Within r²SCAN, GaZnCu2 [No. 59] is found to have a formation energy from the elements of -0.10 eV atom⁻¹.
Ti2V4Al3N3 [C2/c] was studied in r²SCAN, where its formation energy from the elements equals -1.04 eV atom⁻¹.
Within r²SCAN, Na2PdAuIn4 [Amm2] is found to have a formation energy from the elements of -0.41 eV atom⁻¹.
Within r²SCAN, BaNbO6As [No. 14] is found to have a formation energy from the elements of -2.53 eV atom⁻¹.
Ni2MnP [No. 62] was studied in r²SCAN, where its formation energy from the elements equals -0.55 eV atom⁻¹.
Within r²SCAN, Zn2Pt3V [No. 123] is found to have a formation energy from the elements of -0.64 eV atom⁻¹.
Within r²SCAN, Ag3Cu2La2 [No. 12] is found to have a formation energy from the elements of -0.18 eV atom⁻¹.
Within r²SCAN, AlTaMn2 [No. 123] is found to have a formation energy from the elements of -0.16 eV atom⁻¹.
SnAu6Ba2Sb [No. 12] was studied in r²SCAN, where its formation energy from the elements equals -0.52 eV atom⁻¹.
Ga4Zn4Sc3 [No. 71] was studied in r²SCAN, where its formation energy from the elements equals -0.47 eV atom⁻¹.
Within r²SCAN, Ga2Mn3NbC2 [No. 156] is found to have a formation energy from the elements of -0.23 eV atom⁻¹.
Within r²SCAN, Fe3W2Si [No. 194] is found to have a formation energy from the elements of -0.15 eV atom⁻¹.
Ba3Rh4Cu2 [C2/m] was studied in r²SCAN, where its formation energy from the elements equals -0.16 eV atom⁻¹.
IrRhMgY [No. 216] was studied in r²SCAN, where its formation energy from the elements equals -0.64 eV atom⁻¹.
RuCuLa2O6 [No. 2] was studied in r2SCAN+U, where its formation energy from the elements equals -2.47 eV atom⁻¹.
PdGeSbO6 [No. 15] was studied in r²SCAN, where its formation energy from the elements equals -1.23 eV atom⁻¹.
Within r²SCAN, Rh3Co [No. 187] is found to have a formation energy from the elements of 0.03 eV atom⁻¹.
BaCaSbF7 [P21/c] was studied in r²SCAN, where its formation energy from the elements equals -3.49 eV atom⁻¹.
Ga5Ni2Sr [No. 71] was studied in r²SCAN, where its formation energy from the elements equals -0.46 eV atom⁻¹.
Within r²SCAN, ordered Y2AgIn0.5Ga0.5 [No. 166] is found to have a formation energy from the elements of -0.51 eV atom⁻¹.
Within r2SCAN+U, Fe3CaTl2F12 [No. 12] is found to have a formation energy from the elements of -2.73 eV atom⁻¹.
Within r²SCAN, La2Pt3CuSb4 [P-4m2] is found to have a formation energy from the elements of -0.90 eV atom⁻¹.
Within r²SCAN, RhMo4Ta5 [No. 123] is found to have a formation energy from the elements of -0.27 eV atom⁻¹.
Within r2SCAN+rVV10, Tl3Y2AcTe6 [C2/m] is found to have a formation energy from the elements of -1.26 eV atom⁻¹.
Within r²SCAN, MgCaLi2Cl6 [No. 146] is found to have a formation energy from the elements of -2.28 eV atom⁻¹.
Within r²SCAN, CuHf5Sb3 [No. 193] is found to have a formation energy from the elements of -0.55 eV atom⁻¹.
Within r²SCAN, Cu2Bi2O2TeS [No. 99] is found to have a formation energy from the elements of -0.68 eV atom⁻¹.
Within r²SCAN, Rh2NiFe3 [No. 65] is found to have a formation energy from the elements of -0.12 eV atom⁻¹.
Cu2Ti3Sc [No. 99] was studied in r²SCAN, where its formation energy from the elements equals -0.07 eV atom⁻¹.
Cr2Sc2Ge2C [No. 139] was studied in r²SCAN, where its formation energy from the elements equals -0.56 eV atom⁻¹.
CoY8 [No. 189] was studied in r²SCAN, where its formation energy from the elements equals 0.03 eV atom⁻¹.
Cs2NaAlSb2 [Ibam] was studied in r2SCAN+rVV10, where its formation energy from the elements equals -0.65 eV atom⁻¹.